At the DFT (LDA) level, the ordered In₀.₈Al₀.₂P₀.₄As₀.₆ (010) surface [Cm] (6.3-Å-thick slab) shows an electron affinity of 4.74 eV.

According to r²SCAN+rVV10, the stannite-type Cu₂HgGeTe₄ (100) surface (15.3-Å-thick slab) has an electron affinity of 4.75 eV.